[GGA-PBEsol] dolomite CaMg(CO3)2 in R-3, element: C: mean shielding of ¹³C = 4.7 ppm, spread of ¹³C's shielding between its sites = 0 ppm
[r²SCAN-L] CaB₂C₂ in I4/mcm: mean shielding of ¹³C = 60.8 ppm, spread of ¹³C's shielding between its sites = 0 ppm